{"formula": "interstitial Zn near the interface of amorphous SiO2 on amorphous InGaZnO4 (model 2)", "case": "3.9 Å into the amorphous SiO2 from interface 2, bonded to 3 O at charge +2, unbonded at charge 0", "xc": "r2SCAN", "remark": "one site in one model; shallow levels aren't counted; its depth differs with its charge", "stable charge q between the valence and conduction band edges of a-InGaZnO4 [e]": 2}
{"formula": "Y_Al point defect close to the interface of amorphous Al2O3 on amorphous InGaZnO4", "case": "0.5 Å from interface 2 in a-InGaZnO4, coordinated by 4 O", "xc": "r2SCAN", "remark": "one site in one model; shallow levels aren't counted; includes a wider rearrangement of the stack", "stable charge q between the valence and conduction band edges of a-InGaZnO4 [e]": 0.00}